DFT results

Crystal  System  Functional  Remark  log_10 k(100 °C) for barrier crossing by the adsorbed reactant (k in s⁻¹)  log_10 k(200 °C) for barrier crossing by the adsorbed reactant (k in s⁻¹)  log_10 k(300 °C) for barrier crossing by the adsorbed reactant (k in s⁻¹)  log_10 k(400 °C) for barrier crossing by the adsorbed reactant (k in s⁻¹)
hydroxylated α-cristobalite SiO2(101) (single silanols, 4.9 OH/nm²)  reaction O-H* + Ti(C5Me5)(OMe)3 → O-Ti(OMe)3* + C5Me5H (first ligand exchange), in-plane supercell area of 1.63 nm²  transition-state theory on rev-vdW-DF2//r2SCAN+rVV10  r2SCAN+rVV10 missed its lab check on barriers  -1.5  1.5  3.5  4.9